{"compound": "AlTaN2O", "space_group": "C2/m, No. 12", "system": "+2.4% biaxial strain parallel to (001)", "method": "SevenNet-l3i5 (machine-learned potential)", "volume [Å³ per atom]": 12}
{"compound": "Pb3SnS2Se2", "space_group": "Pmmm", "system": "-1% uniaxial strain along [100]", "method": "DFT (PBE)", "energy relative to the unstrained cell [meV/atom]": 0.527, "uniaxial stress, positive in tension [GPa]": -0.581}